At the HSE06 hybrid DFT level, an Al-for-Hf substitution complexed with a Nb-for-Hf substitution in m-HfO2 (charge -1, spin 1/2, about C1 symmetry, nucleus: O with 1 Al at 2.10 Å, 2 Hf at 2.15 to 2.35 Å and 1 Nb at 2.24 Å, 2.24 Å from the atom with the most spin) shows an a_iso(¹⁷O) of 0.20 MHz, a ¹⁷O anisotropic hfi parameter (A∥ − a)/2 of -3.09 MHz, a Voronoi spin population of the atom of 0.022 electrons and a net p-electron spin within the atom's projector augmented-wave sphere of 0.003 electrons. At the DD-PBE0 on HSE06 geometries level, a Ta-for-Zr substitution complexed with an Y-for-Zr substitution in monoclinic ZrO2 (charge +1, spin 1/2, about C1 symmetry, nucleus: O with 2 Zr at 2.17 to 2.19 Å and 1 Y at 2.36 Å, with the most spin) shows an a_iso(¹⁷O) of -39.2 MHz, a ¹⁷O anisotropic hfi parameter (A∥ − a)/2 of -118 MHz, a ¹⁷O nuclear quadrupole coupling e²Qq/h of -14.3 MHz and a Voronoi spin population of the atom of 0.799 electrons. At the HSE06 hybrid DFT level, interstitial Ta in α-Al2O3 in R-3c (charge +2, spin 1/2, about Ci symmetry, nucleus: O with 4 Al at 1.88 to 2.21 Å and 1 Ta at 2.08 Å, 2.08 Å from the atom with the most spin, mean of 2 alike) (remark: this charge is never the stable one) shows an a_iso(¹⁷O) of 2.88 MHz, a ¹⁷O anisotropic hfi parameter (A∥ − a)/2 of -3.79 MHz, a ¹⁷O nuclear quadrupole coupling e²Qq/h of -1.19 MHz, a η_Q of 0.24, a Voronoi spin population of the atom of 0.032 electrons and a net p-electron spin within the atom's projector augmented-wave sphere of 0.004 electrons. At the HSE06 hybrid DFT level, a B-for-Mg substitution complexed with a F-for-O substitution in MgO (magnesium oxide) (charge -1, spin 1/2, about Cs symmetry, nucleus: O with 5 Mg at 1.98 to 2.06 Å, 3.24 Å from the atom with the most spin) shows an a_iso(¹⁷O) of -8.78 MHz, a ¹⁷O anisotropic hfi parameter (A∥ − a)/2 of -1.34 MHz, a ¹⁷O nuclear quadrupole coupling e²Qq/h of 1.53 MHz, a η_Q of 0.12, a Voronoi spin population of the atom of 0.014 electrons and a spin-up minus spin-down s occupation in the atom's PAW sphere of 0.001 electrons. According to DD-PBE0 on HSE06 geometries, an Y-for-Hf substitution complexed with a vacancy on the O sublattice in zircon-type HfSiO4 (charge 0, spin 1/2, about Cs symmetry, nucleus: O with 1 Si at 1.62 Å, 1 Hf at 2.11 Å and 1 Y at 2.33 Å, 3.5 Å from the atom with the most spin, mean of 2 alike) (remark: this charge is never the stable one) has an a_iso(¹⁷O) of -4.25 MHz, a ¹⁷O anisotropic hfi parameter (A∥ − a)/2 of -1.86 MHz, a ¹⁷O nuclear quadrupole coupling e²Qq/h of -3.29 MHz and a Voronoi spin population of the atom of 0.019 electrons.